First-principles data

Formula  System  Theory  Remark  Result
decomposition of surface-bound CH₃CH₂I to surface-bound C₂H₅ and I on Mo(110) with 4.5 coadsorbed N(CH₃)₂ per nm²  1.12 nm² of surface per periodic cell  harmonic transition-state theory on r²SCAN+rVV10//rev-vdW-DF2  the same calculation in rev-vdW-DF2 missed its lab check on clean surfaces' barriers; the program warned about an electronic state; the layer rearranges into a higher form than its reference, and a lower one may exist; the barrier may be too low, as DFT didn't follow the whole path  log10 of the forward rate constant in s⁻¹ (200 °C) 13.0; log10 of the forward rate constant in s⁻¹ (300 °C) 13.1; log10 of the forward rate constant in s⁻¹ (400 °C) 13.1
Si2N2O  recoiling N atom, sinoite structure, axes c < b < a, bonded to 3 Si, 200-atom cell at 0 K, kicked about 3° off [-100], 76° from pointing at a bonded neighbour, on a line that passes 0.2 Å from the N atom 3.9 Å ahead, one trajectory after a recoil of 18.8 eV  r²SCAN molecular dynamics  -  kinetic energy of the struck atom (at 294.37 fs) 0.17 eV
Ga₂O₃ in the amorphous phase  Ga atom (with a share of the trapped electrons; neighbours O at 1.85, 1.90 and 1.93 Å; nearest metal Ga at 2.47 Å; 3.62 Å from the defect) at interstitial H (charge -1; as a hydroxyl; nearest metals Ga at 2.4 Å, Ga at 2.4 Å, Ga at 2.6 Å, Ga at 2.6 Å and Ga at 2.6 Å)  LAK ΔSCF on r²SCAN geometries  not checked against measurements; a learned potential made the glass; metals trap two of the electrons; includes a lasting rearrangement of the glass; without the cell's charged background, about 0.2 eV higher per unit of positive charge  core-level Ga 2p binding-energy shift (relative to its element's mean in the defect-free film) -0.87 eV
amorphous Al2O3 with 7.2 OH per nm²  surface O atom (bonded to H and Al, and to Zr of the adsorbate; 0.2 Å above the adsorbate-free surface's top heavy atom) beside reacted Zr(NMe2)4 (turned into C8H25N4Zr (with H from the slab, on O)), coverage 0.45 per nm²  HSE06 ΔSCF on r²SCAN+rVV10 geometries  its lab check passed, but had no case like this; one small patch, and a learned potential made the glass; the surface is metastable, as it has a lower form; other products may be lower  core-level O 1s binding energy (from the vacuum level of the adsorbate-free surface, calibrated to one measured line) 537.07 eV; core-level O 1s binding-energy shift (relative to the substrate's own line) 1.08 eV